DFT results

PET-OMat-S (machine-learned potential) run on Hf₂Nb₂C₂PN (space group I4/mmm) (remark: doubtful: the cell and its end members may not have kept one structure) finished: energy of mixing from HfNbCN and HfNbCP in the P4/mmm structure = 44.19 meV/atom